ZrSiO4 in I41/amd, Ga on Si's site; r2SCAN with HSE06 band edges + a polaron self-interaction correction (remark: such peaks were too low in GaN; this method missed its lab check on levels); peak photon energy emitted if electron capture by the 0 charge state is radiative 4.22 eV
arsenic triselenide in #12, Co at an interstitial site; r2SCAN+rVV10 with HSE06 band edges (remark: a lower state may be missing; a charge may not be stable; such peaks were too low in GaN; this method missed its lab check on levels); luminescence band maximum for radiative capture of a hole by the defect with charge 0 0.39 eV
hafnium silicate in #141, Ni at an interstitial site; r2SCAN with HSE06 band edges (remark: a lower state may be missing; such peaks were too low in GaN); peak photon energy emitted if electron capture by the +2 charge state is radiative 2.38 eV
silicon carbodiimide nitride in #41, Bi on the C site; r2SCAN with HSE06 band edges + a polaron self-interaction correction (remark: such peaks were too low in GaN; this method missed its lab check on levels); peak photon energy emitted if electron capture by the 0 charge state is radiative 2.62 eV
Al3 N4 Y1 in #8, Ba on the Y site, chemically ordered alloy; r2SCAN with HSE06 band edges (remark: such peaks were too low in GaN; this method missed its lab check on levels); peak photon energy emitted if electron capture by the 0 charge state is radiative 1.53 eV
zinc-blende ZnS in F-43m, interstitial Si; r2SCAN with HSE06 band edges (remark: a lower state may be missing; such peaks were too low in GaN); luminescence band maximum for radiative capture of a hole by the defect with charge 0 1.02 eV
zinc-blende aluminum antimonide, Au on the Al site; r2SCAN+rVV10 with HSE06 band edges (remark: such peaks were too low in GaN); luminescence band maximum for radiative capture of a hole by the defect with charge -2 0.90 eV
Mg1 Se2 Zn1 in #115, vanadium on the Mg site, chemically ordered alloy; r2SCAN+rVV10 with HSE06 band edges (remark: such peaks were too low in GaN; this method missed its lab check on levels); luminescence band maximum for radiative capture of a hole by the defect with charge 0 1.33 eV
tetragonal BaTiO3 in P4mm, Ir on Ti's site; r2SCAN with HSE06 band edges (remark: the perfect host is probably unstable at 0 K; a charge may not be stable; such peaks were too low in GaN); luminescence band maximum for radiative capture of a hole by the defect with charge 0 0.92 eV
zinc-blende CdTe in F-43m, interstitial Ti; r2SCAN+rVV10 with HSE06 band edges (remark: a lower state may be missing; such peaks were too low in GaN); luminescence band maximum for radiative capture of a hole by the defect with charge +1 0.80 eV
S3 Se1 Zn4 in #215, Sn on the S site, chemically ordered alloy; r2SCAN with HSE06 band edges (remark: such peaks were too low in GaN); peak photon energy emitted if electron capture by the +1 charge state is radiative 1.31 eV
α-quartz germanium dioxide in #152, Au on the Ge site; r2SCAN with HSE06 band edges (remark: such peaks were too low in GaN); peak photon energy emitted if electron capture by the 0 charge state is radiative 2.15 eV
As1 Ge1 Se1 in #52, Au at an interstitial site; r2SCAN+rVV10 with HSE06 band edges (remark: a lower state may be missing; such peaks were too low in GaN); luminescence band maximum for radiative capture of a hole by the defect with charge -1 1.12 eV
Al7 B1 N8 in #8, Ag on the B site, chemically ordered alloy; r2SCAN with HSE06 band edges (remark: such peaks were too low in GaN); peak photon energy emitted if electron capture by the -1 charge state is radiative 2.22 eV
Al3 Ga1 P4 in #215, Ce on the Ga site, chemically ordered alloy; r2SCAN with HSE06 band edges (remark: such peaks were too low in GaN; not checked against measurements); peak photon energy emitted if electron capture by the +1 charge state is radiative 1.55 eV
Al2 As1 Sb1 in #115, Ag on the Al site, chemically ordered alloy; r2SCAN+rVV10 with HSE06 band edges (remark: a charge may not be stable; such peaks were too low in GaN); luminescence band maximum for radiative capture of a hole by the defect with charge -2 0.97 eV